{"formula": "cuspidine-type La4Ga2O9", "xc": "HSE06", "calculated least direct gap [eV]": 5.33, "calculated band gap with spin-orbit coupling [eV]": 5.32}
{"formula": "ZnCrO4", "sg": "Cmcm", "xc": "r2SCAN", "distance to the next valence band [eV]": 0.08}
{"formula": "Sr2CuFeO3S", "sg": "P4/nmm", "xc": "r2SCAN", "field gradient Vzz (S) [×10²¹ V/m²]": 1.34, "field gradient's asymmetry (S)": 0.00, "quadrupole coupling size (S) [MHz]": 2.25, "highest NQR line (S) [MHz]": 1.12}
{"formula": "La4GeAsI2", "sg": "P2/m", "xc": "r2SCAN+rVV10", "wavelength (dip in reflectance) [nm]": 700, "reflectance (dip in reflectance) [%]": 20}
{"formula": "Mg5Ag4Al", "sg": "P4/mmm", "xc": "r2SCAN", "shear modulus [GPa]": 26.0, "Young's modulus [GPa]": 69.2, "Poisson ratio": 0.33, "density [g/cm³]": 5.29, "hydrostatic bulk modulus [GPa]": 67.0, "universal anisotropy index": 6.5}
{"formula": "Mg2Mn3VS8", "sg": "C2/m", "xc": "r2SCAN", "elastic constant (C44) [GPa]": 17.9, "elastic constant (C55) [GPa]": 25.1, "elastic constant (C66) [GPa]": 29.9, "elastic constant (C15) [GPa]": -10.2, "elastic constant (C25) [GPa]": 11.0, "elastic constant (C35) [GPa]": -3.4}
{"formula": "K3FeTa2O9", "sg": "P-3m1", "xc": "r2SCAN+U", "formation energy [eV per atom]": -2.37}
{"formula": "NbPt6Cu", "sg": "P4/mmm", "xc": "r2SCAN", "mean Bader charge (Nb) [e]": 1.76, "mean Bader charge (Pt) [e]": -0.37, "mean Bader charge (Cu) [e]": 0.44}
{"formula": "Ca3Ni7C2", "sg": "R-3m", "xc": "r2SCAN", "absorption of a small sphere in water (400 to 700 nm) [μm²/μm³]": 20, "absorption of a small sphere in water (700 to 1350 nm) [μm²/μm³]": 5.6}
{"formula": "CsFe2GeI8", "sg": "P1", "xc": "r2SCAN+U+rVV10", "magnetic moment [μB per atom]": 0.00}
{"formula": "SrIrAl6", "sg": "P4/mmm", "case": "193Ir Mössbauer effect", "xc": "r2SCAN", "isomer shift against Ir metal (Ir) [mm/s]": 1.02}
{"formula": "LaSmCr2O8", "sg": "I-4m2", "xc": "r2SCAN+U shifted to the HSE06 gap", "refractive index at long wavelengths": 2.03, "electronic permittivity": 4.14, "refractive index at 589 nm": 2.11, "birefringence at long wavelengths": 0.139, "birefringence at 589 nm": 0.123, "onset of direct absorption at 1 per μm [eV]": 2.33}
{"formula": "Rb2ThPuS4", "sg": "P2/m", "xc": "r2SCAN+rVV10", "field gradient Vzz (Th) [×10²¹ V/m²]": 14.2, "field gradient's asymmetry (Th)": 0.71, "quadrupole coupling size (Th) [MHz]": 1067, "highest NQR line (Th) [MHz]": 296}
{"formula": "CrBr2", "sg": "C2/m", "xc": "r2SCAN+U+rVV10", "gap slope with pressure [meV/GPa]": -120, "calculated gap slope with log volume [eV]": 2.07, "calculated least direct gap slope with log volume [eV]": 2.07, "log moment slope with log volume": 0.07, "hydrostatic bulk modulus [GPa]": 17.3}
{"formula": "Rb3OsO4(OH)2", "sg": "P2_1/m", "xc": "HSE06", "calculated band gap [eV]": 2.13}
{"formula": "K2Zr(PO4)2", "sg": "P-3", "xc": "r2SCAN shifted to the HSE06 gap", "onset of direct absorption at 1 per μm [eV]": 6.62, "calculated onset above band gap [eV]": 0.04, "onset of direct absorption at 10 per μm [eV]": 6.65, "direct absorption at 589 nm [per μm]": 0.00, "efficiency of an ideal solar cell 0.5 μm thick by direct absorption [%]": 0.0}